Simulation summary

Q: What does HISS give for an interfacial Si dangling bond with two Si and one Ge neighbours at SiO2 on Si0.75Ge0.25(110) coherently strained to Si (0.8 Å into the Si0.75Ge0.25 from interface 2, total charge 0, reaction: Si-H → bare Si + H in a nearby bond) (remark: one path at one site in one model; the products have a lower arrangement; the same calculation in HSE06 missed its lab check)?
A: The energy of reaction (final minus initial state) is 2.25 eV.

Q: What does rev-vdW-DF2 give for NO on the (111) face of rhodium precovered by N,N′-dimethylacetamidinate at 2.5 per nm² (1.57 nm² cell, Me-amd: N,N'-dimethylacetamidinate)?
A: The closest N(ads)–Rh(surf) contact is 2.02 Å and the internal N-O bond length of the adsorbate is 1.23 Å.

Q: What does LAK on r2SCAN geometries give for a Ga atom (bonded to 4 O; 3.81 Å from the defect) at an O vacancy holding one H (charge -1; as H on metal; the missing O was bonded to 1 In, 2 Ga and 1 Zn; nearest metals In at 1.6 Å, Ga at 2.0 Å, Ga at 2.1 Å, Zn at 2.7 Å and Ga at 3.5 Å) in amorphous mixed oxide of indium, gallium and zinc in the atomic proportions 2:3:1 (remark: such values missed their lab check; a learned potential made the glass; it may ionize in a larger cell; metals trap two of the electrons, and in HSE06 such forms are almost never as stable as charge +1)?
A: The ⁷¹Ga quadrupolar coupling constant C_Q is -15.2 MHz.

Q: What does r2SCAN+rVV10 give for one Ne atom in InGaZnO4 (amorphous) (at one cell's bottleneck, in a ring of 2 Ga, 1 In, 2 Zn and 5 O atoms, centred 0.91 Å from the nearest atom of the undisturbed glass, closest contact Ne to Zn 2.15 Å) (remark: not checked against measurements; a learned potential made the glass; bonds of the glass change; the top is approximate, as no saddle converged)?
A: The permeation barrier (highest point on the lowest-barrier path through the glass, relative to the free gas) is 2.10 eV, the percolation barrier for diffusion through the glass, measured from the deepest site is 1.63 eV and the ZPVE contribution to the permeation energy barrier is 0.03 eV.

Q: What does r2SCAN meta-GGA give for an O atom (bonded to 3 In and 1 Zn; 3.62 Å from the defect) at an O vacancy (charge +2; the missing O was bonded to 2 In and 2 Zn; nearest metals Zn at 1.9 Å, In at 1.9 Å, Zn at 2.0 Å, In at 2.5 Å and Zn at 3.0 Å) in amorphous indium zinc oxide with an atomic In:Zn ratio of 1:2 (remark: such values missed their lab check; a learned potential made the glass)?
A: The oxygen-17 quadrupolar coupling C_Q is 2.73 MHz and the quadrupolar asymmetry is 0.80.

Task: estimate the DD-PBE0 on r2SCAN+rVV10 geometries result for perovskite SrTiO3 with 4 Ba for Sr in 8 formula units (one quasi-random cell, (111) film clamped to the lattice of SrRuO3, space group Cc) (remark: not checked against measurements; for one orientation of the dopants).
Answer: calculated bandgap 3.49 eV

Task: estimate the r2SCAN+rVV10 result for a short-circuited Ru(0001)/HfO2(111)/Ru(0001) capacitor with a polar Pca2_1 film (6 cation planes thick, hcp Ru strained to fit the film, abrupt single-domain model, polarization counted from cubic fluorite, with 1 O removed for each outermost cation at its top interface, polarized toward the top interface, planes counted from the interface that the polarization points away from) (remark: not checked against measurements).
Answer: mean QTAIM charge of the cations in cation plane 1 2.56 e, mean QTAIM charge of the cations in cation plane 2 2.66 e, mean QTAIM charge of the cations in cation plane 3 2.66 e, mean QTAIM charge of the cations in cation plane 4 2.66 e, mean QTAIM charge of the cations in cation plane 5 2.65 e and mean QTAIM charge of the cations in cation plane 6 2.01 e

Task: estimate the r2SCAN-D4//ωB97X-D3(BJ) result for the gas-phase protolysis MoO2(acac)2 + N2H4 → MoO2(NH2NH)(acac) + Hacac (Hacac: acetylacetone (enol), acac: acetylacetonate) (remark: the same calculation in ωB97M-V missed its lab check on transition metals' reaction enthalpies).
Answer: ΔrH(298 K) 45.9 kJ mol⁻¹

Q: What does rev-vdW-DF2//r2SCAN+rVV10 give for the etch step (*NH)2(*O)Si(OH) + HCl(g) → (*NH)2(*O)SiCl + H2O(g) (HCl replacing OH) on amorphous Si2N2O surface with 1.7 NH2/nm², 3.4 OH/nm² and 3.4 NH/nm² (at the Si atom initially bonded to two O (1.62, 1.66 Å) and two N (1.70, 1.73 Å), 1.62 Å bond cleaved, 1.18 nm² surface cell) (remark: r2SCAN+rVV10 missed its lab check on barriers; a proton is already shared or passed in the adsorbed state; its edge-sharing tetrahedra may be unusually reactive; one patch of a glass that a learned potential made; one site of one small amorphous model; the surface is metastable, as it has a lower form)?
A: The E(TS) − E(adsorbed reactants) is 1.57 eV.

Task: estimate the HSE06 hybrid DFT result for Hf on Si's site next to interstitial Cu in α-quartz SiO2 (P3221) (charge 0, spin 1/2, about C1 symmetry, nucleus: O with 1 Si at 1.59 Å and 1 Hf at 1.93 Å, 4.04 Å from the atom with the most spin) (remark: this charge is never the stable one).
Answer: isotropic hyperfine parameter a for ¹⁷O -16.9 MHz, anisotropic ¹⁷O hyperfine coupling constant b (A∥ = a + 2b) -0.91 MHz, ¹⁷O nuclear quadrupole coupling e²Qq/h -2.82 MHz, η_EFG 0.21, net spin within the atom's Voronoi cell 0.008 electrons and s-orbital spin population in the atom's PAW sphere 0.002 electrons

Task: estimate the r2SCAN ΔSCF on r2SCAN+rVV10 geometries result for a Cl atom (bonded to Si, and to Zr of the surface) of intact adsorbed SiH2Cl2 on clean m-ZrO2(-111) (areal coverage of 0.75 per square nanometer) (remark: its lab check passed, but had no case like this; at best metastable, as a reacted form is lower).
Answer: Cl 2p3/2 binding energy (referenced to the vacuum level of the adsorbate-free surface, calibrated to one measured line) 204.43 eV

Q: What does DD-RSH-CAM give for an O-for-Se substitution (O_Se) in MgZnSe2 (P-4m2, tetragonal) (atomically ordered alloy) (remark: a charge may not be stable; a further charge may be stable)?
A: The maximum stable charge state, q_max is 2 e and the lowest stable charge state is 0.00 e.